DFT results

r2SCAN gives a (11-20)-oriented La₂Mn₃Cu₉P₇ surface (#174) (terminated by MnCu over Cu and, on the other side, terminated by P over CuP) a mean surface energy of 1.20 J/m² and a mean tensile surface stress averaged over directions of 1.2 N/m.
r2SCAN predicts that a (0 0 1)-oriented Sc₂FeGe₂ surface (#12) (terminated by Sc over Ge) has a work function of 3.5 eV.
r²SCAN with HSE06 band edges predicts that a Fe vacancy defect in marcasite-type FeP₂ (#58) (remark: further charges may be stable) has an emission width at 300 K (electron capture at charge +1) of 0.25 eV.
r2SCAN gives the (10-11) surface of CePtAl4Ge2 (R-3m) (ending in Al over Ge and, on the other side, ending in Ce over Al) a mean surface energy of 1.30 J/m² and a mean tensile surface stress averaged over directions of 0.8 N/m.